Q: What does rev-vdW-DF2 give for a sheet of BO2N (uniaxial strain ε_yy = -0.5%, y in-plane and ⊥ shortest lattice vector)?
A: The frequency of the lowest Γ-point optical mode (negative values denote imaginary frequencies) is 204.8 1/cm.

Task: estimate the DFT (PBEsol) result for TiCuAl2 (space group P4/mmm).
Answer: frequency of the lowest Γ-point optical mode (negative values denote imaginary frequencies) 162.9 1/cm

Task: estimate the PET-OMat-S+D3(BJ) (machine-learned potential) result for WMo3S8 (space group Imm2).
Answer: frequency of the lowest Γ-point optical mode (negative values denote imaginary frequencies) 26.18 1/cm

Q: What does PBE+D3(BJ) give for Sb2Se2Te (space group R3m) (-1% biaxial strain in the (0001) plane)?
A: The frequency of the lowest Γ-point optical mode (negative values denote imaginary frequencies) is 51.33 1/cm.

Q: What does DFT (PBEsol) give for chalcopyrite ZnSiAs2 (space group I-42d)?
A: The frequency of the lowest Γ-point optical mode (negative values denote imaginary frequencies) is 70.87 1/cm.

Task: estimate the MACE-MPA-0 (machine-learned potential) result for SrBaZr2O6 (space group Pmm2).
Answer: frequency of the lowest Γ-point optical mode (negative values denote imaginary frequencies) 54.56 1/cm

Task: estimate the PET-MAD-S 1.6+D3(BJ) (machine-learned potential) result for B3 zinc monoxide ([111] axis strained by +1.6%, remaining dimensions unchanged).
Answer: frequency of the lowest Γ-point optical mode (negative values denote imaginary frequencies) 384.7 1/cm

Task: estimate the DFT (PBE) result for TaRu3 (space group Pm-3m).
Answer: frequency of the lowest Γ-point optical mode (negative values denote imaginary frequencies) 116.8 1/cm

Task: estimate the rigid-ion Morse (force field) result for B4 magnesium monoxide (+2% (10-10) biaxial strain, out-of-plane dimension fixed).
Answer: frequency of the lowest Γ-point optical mode (negative values denote imaginary frequencies) 156.4 1/cm

Task: estimate the SevenNet-l3i5 (machine-learned potential) result for a sheet of WSe2 (tungsten(IV) selenide) (+1% equibiaxial in-plane strain).
Answer: frequency of the lowest Γ-point optical mode (negative values denote imaginary frequencies) 127.2 1/cm

Task: estimate the MACE-MPA-0 (machine-learned potential) result for NiAg (space group R-3m).
Answer: frequency of the lowest Γ-point optical mode (negative values denote imaginary frequencies) 95.79 1/cm

Q: What does PBE+D3(BJ) give for P-aurous bromide (biaxially strained by +1.2% in the (001) plane)?
A: The frequency of the lowest Γ-point optical mode (negative values denote imaginary frequencies) is 22.07 1/cm, the one-third of the trace of the high-frequency dielectric tensor is 6.133 and the isotropically averaged refractive index n(λ → ∞) is 2.477.